| compound | symmetry | system | functional | remark | result | experimental value |
|---|---|---|---|---|---|---|
| Mo2GaC | R-3m | on the lattice of Cr2GaC | r2SCAN | - | calculated band gap Eg 0.0 eV | unstrained Mo2GaC (MAX phase, P63/mmc): band gap = 0 eV (a metal, no gap) |
| LaZr₂Ir₂ | #139 | at p = 3 GPa | r2SCAN | - | a-axis length 4.534 Å; c lattice constant 10.87 Å; theoretical density 10.49 g/cm^3; mean NN distance 2.798 Å; smallest first-neighbour distance of zirconium 2.676 Å; maximum distance from Zr to its first-shell neighbors 2.676 Å | - |
| IrAl | #156 | keeping the NiAl lattice | r2SCAN | - | calculated band gap Eg 0.0 eV | - |
| CsZnAs | #63 | - | LDA | - | volume 29 A^3/atom | - |
| NbP2 | C2/m | - | r2SCAN | - | volume 16 A^3/atom | - |
| Mg2HgZn2O5 | R3m | - | r2SCAN | - | heat of formation -1.8 eV atom⁻¹ | - |
| Rb₂SnCl₂Br₄ | #12 | - | r2SCAN | - | electron band mass 0.46 m_e | - |
| RbKO₆ | #12 | - | r2SCAN | without LO-TO splitting | maximum zone-center phonon frequency (no LO-TO splitting) 1360 cm-1 | - |